{"formula": "FeO", "sg": "R-3m", "xc": "PBEsol", "mass density [g/cm^3]": 6.457, "mean nearest-neighbour distance [Å]": 2.113, "length of lattice vector a [Å]": 2.801, "average of the 6 shortest interatomic distances from the Fe site [Å]": 2.113, "observed": "a = 4.31 Å (NaCl type, rhombohedrally distorted); FeO (wüstite, Fm-3m): density = 5.7 g/cm³"}
{"formula": "trirutile ZnTa2O6", "xc": "PBEsol", "mass density [g/cm^3]": 8.434, "mean nearest-neighbour distance [Å]": 1.992, "length of lattice vector a [Å]": 4.743, "unit-cell parameter c [Å]": 9.159, "average of the 6 shortest interatomic distances from the Zn site [Å]": 2.108}
{"formula": "Ag3Sn", "sg": "P-6m2", "xc": "LDA", "mass density [g/cm^3]": 10.16, "length of lattice vector a [Å]": 3.002, "unit-cell parameter c [Å]": 9.262, "average of the 12 shortest interatomic distances from the Ag site [Å]": 2.932, "observed": "Ag3Sn (Cu3Ti type (oP8), Pmmn): density = 9.93 g/cm³"}
{"formula": "InS", "sg": "C2/m", "xc": "r2SCAN+D3(BJ)", "mass density [g/cm^3]": 5.166, "mean nearest-neighbour distance [Å]": 2.546, "length of lattice vector a [Å]": 11.56, "lattice parameter b [Å]": 3.954, "unit-cell parameter c [Å]": 4.415, "angle between the a and c axes of the conventional cell [°]": 110.7, "observed": "InS (Pnnm): density = 5.18 g/cm³"}